Simulation summary

trigonal LiCsGeF<sub>6</sub> in P312, No. 149, +1.5% biaxial strain in the (0001) plane
functional: HISS
remark: without LO-TO splitting
highest Γ-point phonon frequency: 636 cm^-1

orthorhombic V<sub>2</sub>Hf<sub>2</sub>N<sub>3</sub> in Imm2, No. 44
functional: MACE-MPA-0 (machine-learned potential)
remark: without LO-TO splitting
highest Γ-point phonon frequency: 632 cm^-1

tetragonal BiY<sub>2</sub>O<sub>2</sub> in I4/mmm, No. 139, +2.4% biaxial strain in the (100) plane
functional: SevenNet-l3i5 (machine-learned potential)
remark: without LO-TO splitting
highest Γ-point phonon frequency: 487 cm^-1

trigonal HgZnTe<sub>2</sub> in P3m1, No. 156, +3% biaxial strain in the (11-20) plane
functional: r2SCAN meta-GGA
remark: without LO-TO splitting
highest Γ-point phonon frequency: 169 cm^-1